First-principles data

Calculations on the (111) facet of Mg₆In₂N (magnesium indium nitride) in Fm-3m (10.2 Å thick) with r2SCAN+D3(BJ)-ATM+SOC yield a surface energy σ of 0.78 J/m².

Calculations on the (100) facet of BaSn₂Ge₂ (barium tin germanide) in I4/mmm (7.4 Å thick) with mBEEF (remark: doubtful: it includes the strain energy of another functional's geometry) yield a surface energy σ of 0.39 J/m².

With LDA, we obtain for the (001) facet of AgNO₃ in P2₁2₁2 (20.4 Å thick) (remark: doubtful: it includes the strain energy of another functional's geometry) a surface energy σ of 0.34 J/m².

With SevenNet-0 (machine-learned potential), we obtain for the (111) surface of L12 CrPt3 in Pm-3m (6.7 Å film) a surface energy σ of 1.38 J/m².

Calculations on the (001) facet of Pt₂Cu intermetallic in I4/mmm (16.7 Å thick) with SCAN+rVV10 (remark: doubtful: it includes the strain energy of another functional's geometry) yield a surface energy σ of 2.43 J/m².

Calculations on the (100) surface of K2MnI5 in I4mm (12.5 Å film) with PBEsol yield a surface energy σ of 0.09 J/m².

With r2SCAN+D4, we obtain for the (101) facet of ThAsS in P4/nmm (10.7 Å thick) a surface energy σ of 1.03 J/m².

Calculations on the (110) facet of B₂NP in Pmc2₁ (5.0 Å thick) with r2SCAN yield a surface energy σ of -0.31 J/m².

Calculations on the (11-20) surface of BaYPd2Ga2 in P-3m1 (6.8 Å film) with HSE06 (remark: doubtful: it includes the strain energy of another functional's geometry) yield a surface energy σ of 0.97 J/m².

With PBEsol, we obtain for the (100) facet of CaFePN in P4/nmm (7.3 Å thick) a surface energy σ of 1.94 J/m².

Calculations on the (100) surface of Sc3Zn7Ga2 in C2/m (12.7 Å film) with HSEsol (remark: doubtful: it includes the strain energy of another functional's geometry) yield a surface energy σ of 1.23 J/m².

Calculations on the (11-20) surface of La3ZnN in R-3c (7.0 Å film) with HSE06 (remark: doubtful: it includes the strain energy of another functional's geometry) yield a surface energy σ of 0.90 J/m².